{"compound": "MgO", "space_group": "Fm-3m", "system": "interstitial O, charge +1, spin 1/2, about C2h symmetry, nucleus: O with 1 O at 1.32 Å and 3 Mg at 1.95 to 2.12 Å, part of the defect and with the most spin, mean of 2 alike", "method": "HSE06", "remark": "the sign means little, as η is near 1", "oxygen-17 quadrupole coupling constant (QCC) [MHz]": 14.6, "ηQ": 0.99}
{"compound": "C-type yttrium sesquioxide", "system": "Ta interstitial (Ta_i)", "method": "HSE06", "remark": "a lower state may be missing; this method missed its lab check", "maximum stable charge state, q_max [e]": 5, "lowest thermodynamically stable charge state [e]": -1}
{"compound": "(101) face of alpha-cristobalite SiO2 carrying 4.9 hydroxyls per square nanometre as single silanols", "system": "Zn atom (in C2H5Zn; bonded to C, and to O of the surface) of the adsorbed product of the step O-SiMe3* + ZnEt2 → O-ZnEt* + SiMe3Et (earlier: SiMe3(NMe2) binds at O-H and loses NMe2 as HNMe2), adsorbate coverage of 0.61 per nm²", "method": "HSE06 ΔSCF on r2SCAN+rVV10 geometries", "remark": "its lab check passed, but had no case like this; its calibration, in a metal, may not carry over; the product may have lower forms", "Zn 2p3/2 BE (vs. E_vac of the adsorbate-free surface, one-point calibration to experiment) [eV]": 1028.21}
{"compound": "HfO2 (Pbcn, SG 60) with cerium at 6.25% of cation sites", "system": "epitaxially strained to the (111) plane of the polar phase at +3% biaxial strain, in its own lowest-energy orientation, single Hf30Ce2O64 SQS", "method": "LDA", "remark": "not checked against measurements", "pseudocubic lattice parameter, shortest axis [Å]": 5.005, "intermediate axis length of the pseudocubic unit cell [Å]": 5.180, "longest pseudocubic axis [Å]": 5.497}